When B on Si's site next to Cl on C's site in 4H-SiC (P63mc) (4H polytype, charge -1, spin 1/2, on the hexagonal site of C and the quasi-cubic site of Si, about C1 symmetry, nucleus: C with 4 Si at 1.83 to 1.90 Å, 1.83 Å from the atom with the most spin) is calculated with HSE06, the A(¹³C) principal value (smallest in magnitude) is 20.0 MHz, the principal ¹³C hyperfine coupling constant of intermediate magnitude is 20.3 MHz, the largest-magnitude principal component of the carbon-13 HFC tensor is 26.9 MHz and the part of the ¹³C hyperfine constant a_iso due to core-electron spin polarization is -0.61 MHz.

We ran HSE06 ΔSCF on r2SCAN geometries on a Ga atom (neighbours O at 1.83, 1.88 and 1.88 Å; H at 1.58 Å; nearest metal Zn at 2.99 Å; 1.58 Å from the defect) at interstitial H (charge -1; as H on metal; nearest metals Ga at 1.6 Å, Ga at 2.1 Å, In at 3.1 Å, Ga at 3.3 Å and Ga at 3.4 Å) in amorphous oxide with a metal composition of In:Ga:Zn = 1:4:1 (remark: not checked against measurements; a learned potential made the glass; usually not the lowest form at this charge; includes a lasting rearrangement of the glass; without the cell's charged background, about 0.2 eV higher per unit of positive charge) and found that its Ga 2p core-level shift (CLS) from the mean Ga binding energy in the pristine film is 0.14 eV.

When gaseous Pd(allyl)(NH2) (name: (allyl)(amido)palladium) is calculated with binary-encounter-Bethe (BEB) theory on G0W0 levels//ωB97X-D3(BJ) (remark: not checked against measurements), the 70 eV total electron ionisation (EI) cross-section is 18.2 Å², the 100 eV total electron ionisation (EI) cross-section is 17.8 Å², the 200 eV total electron ionisation (EI) cross-section is 14.3 Å², the 500 eV total electron ionisation (EI) cross-section is 8.55 Å² and the 1000 eV total electron ionisation (EI) cross-section is 5.22 Å².

When an O atom (bonded to 2 In and 1 Ga at 1.87 to 2.11 Å) in amorphous In-Ga oxide (In:Ga = 3:1) (defect-free, quenched sample 6) is calculated with LAK on r2SCAN geometries (remark: such values missed their lab check; a learned potential made the glass), the C_Q(¹⁷O) is 3.12 MHz.

When the dissociation of adsorbed CH3OH into adsorbed CH3O and H on the Ru(0001) surface precovered with 1.9 MeCp ligands per nm² (cell cross-section 1.59 nm^2) is calculated with optB88-vdW//rev-vdW-DF2 (remark: the same calculation in rev-vdW-DF2 missed its lab check on clean surfaces' barriers), the Ea from the adsorbed reactant is 0.62 eV and the reverse reaction barrier with respect to separately adsorbed products is 1.40 eV.

When CH2NCHCH(ads) → CHCHN(ads) + CH2(ads) on Ni2Al3(10-11) with Al termination is calculated with optB88-vdW//rev-vdW-DF2 (remark: the same calculation in rev-vdW-DF2 missed its lab check), the Ea from the adsorbed reactant is 1.13 eV.

When interstitial P in NiSi (Pnma) (most stable site, P takes a site of Si and pushes that atom out, P next to 5 Ni and 2 Si, one Si atom moved from its own site to a site of Ni, host Ni displaced off the lattice sites) is calculated with r2SCAN, the closest P-Ni contact is 2.19 angstrom, the closest P-Si contact is 2.22 angstrom and the P offset from the closest perfect-lattice Si position (a vacancy) is 0.24 angstrom.

When cubic RhAl (Pm-3m, #221) (pure shear stress on the (110) plane in the [001] direction) is calculated with RPBE (remark: not checked against measurements; in r2SCAN an instability sets in before the peak), the critical engineering shear strain at the stress peak is 28 %.